DFT results

formula & system & theory & remark & average Ti polar off-centering along a [Å] & mean polar off-centring of titanium along the b axis [Å] & polar displacement parallel to c averaged over titanium sites [Å] \\
\hline
rutile-phase TiO2 containing 1 Y and 1 P in place of Ti atoms per 16 formula units & most stable ordering identified (P1), optimized at zero stress, undistorted rutile axes labeled so that a ≤ b & PBEsol & not checked against measurements; the rutile cell can't hold a distortion that may lower it; undoped rutile TiO2 comes out much too soft; includes local shifts around the defects & 0.014 & 0.032 & 0.058 \\
Ruddlesden-Popper Sr5Ti4O13 in which potassium occupies 2 of the Sr sites and tantalum occupies 2 of the Ti sites in each 2-formula-unit cell & lowest-energy arrangement among those sampled, no residual stress, space group C2, a ≤ b on the ideal Ruddlesden-Popper lattice & r²SCAN+rVV10 & not checked against measurements; includes local shifts around the defects & 0.000 & 0.000 & 0.003 \\
periodic (001) heterostructure of alternating CaTiO3 and CaHfO3 perovskite layers & stress-free P21 phase, 1 cation planes alternating with 1, pseudocubic frame with a ≤ b & LDA & not checked against measurements & 0.062 & 0.000 & 0.000 \\
perovskite (CaTiO3)_8 containing 1 Ti-site In and 1 O-site F & lowest-energy configuration found, zero stress, space group P1, pseudocubic axes with a ≤ b ≤ c & LDA & not checked against measurements; functionals disagree on how polar it is; includes local shifts around the defects & 0.025 & 0.018 & 0.023 \\